{"formula": "Pb3SSe2", "sg": "Immm", "xc": "hybrid DFT (HSE06)", "computed band gap [eV]": 0.72}
{"formula": "VWMoSi6", "sg": "Fmm2, #42", "xc": "DFT (PBE)", "lattice constant a [Å]": 4.526, "lattice constant b [Å]": 7.853, "lattice constant c [Å]": 13.56}
{"formula": "ZrTaCN", "sg": "R3m", "case": "(11-20) surface, 4.8 Å film", "xc": "DFT (PBE)", "mean distance to the nearest neighbour [Å]": 2.162, "distance between the film's outermost nuclei [Å]": 3.272, "shortest distance between two atoms [Å]": 2.104}
{"formula": "SnPbGe6Te8", "sg": "Cm, #8", "xc": "PET-OMat-S (machine-learned potential)", "formation energy [eV/atom]": -0.16}
{"formula": "Al6C3SeS2(10-10) surface", "sg": "P31m, #157", "case": "10.4 Å film", "xc": "HSEsol", "computed smallest direct gap [eV]": 2.321}
{"formula": "In3Ga3Al2N8", "sg": "Cm, #8", "case": "neutral V_Ga center (site 2 of 3), 32-atom cell", "xc": "DFT (PBE)", "remark": "doubtful: the moment doesn't fit the electron count, so bands are partly filled on this k-mesh", "net spin moment of the cell [μB]": 2.856, "largest spin moment on one atom [μB]": 0.504}
{"formula": "Sb2Se2Te", "case": "As_Te center in a sheet, 14.3% As", "xc": "DFT (PBE)", "remark": "doubtful: the moment doesn't fit the electron count, so bands are partly filled on this k-mesh", "net spin moment of the cell [μB]": 0.732, "largest spin moment on one atom [μB]": 0.030}
{"formula": "ordered Mg0.25Zn0.75I2", "sg": "P-3m1, #164", "xc": "DFT-LDA", "elastic constant C33 [GPa]": 43.40, "elastic constant C44 [GPa]": 11.38, "highest zone-centre vibration of the computed cell [cm⁻¹]": 250.1, "energy of mixing from MgI2 and ZnI2 in the P-3m1 structure [meV/atom]": 5.063, "Poisson's ratio (Hill average)": 0.286}
{"formula": "Ag3LiCd2", "sg": "P-3m1, #164", "xc": "PET-OMat-S (machine-learned potential)", "formation energy [eV/atom]": -0.15}
{"formula": "CaCdBr4", "sg": "P2/m, #10", "case": "2D sheet, 2 layers", "xc": "PBE+D3(BJ)", "mean distance to the nearest neighbour [Å]": 2.824, "height between the outermost atoms [Å]": 9.556, "mean spacing of the layers [Å]": 6.332}
{"formula": "IrPdGe2", "sg": "Pmc21, #26", "xc": "PET-OMat-S (machine-learned potential)", "lowest optical phonon at the zone centre (negative if imaginary) [cm⁻¹]": 78.11}
{"formula": "KH2OBrCl2", "sg": "Pc, #7", "xc": "DFT (PBEsol)", "remark": "doubtful: the cell and its end members may not have kept one structure", "energy of mixing from KH2OBr3 and KH2OCl3 in the Pc structure [meV/atom]": -40.27}
{"formula": "ScIn3Al2N6", "sg": "Cm, #8", "case": "neutral Al_In center (site 3 of 3), 36-atom cell, from the pure elements", "xc": "DFT (PBEsol)", "formation energy [eV]": -2.51}
{"formula": "ZrTiO4", "sg": "P21", "case": "(001) surface, 5.1 Å film", "xc": "PET-OMat-S (machine-learned potential)", "surface energy [J/m2]": 2.09}
{"formula": "ordered InSe0.5S0.5", "case": "neutral S_Se center in a sheet, 36-atom cell, from the pure elements", "xc": "PBE+D3", "remark": "doubtful: it includes the strain energy of another functional's geometry", "formation energy [eV]": -0.24}
{"formula": "ordered WSe1.5Te0.5", "sg": "P3m1, #156", "case": "neutral V_Se center (site 3 of 3), 24-atom cell", "xc": "rev-vdW-DF2", "computed widest gap near the Fermi level [eV]": 0.416, "computed gap between filled and empty levels [eV]": 0.416}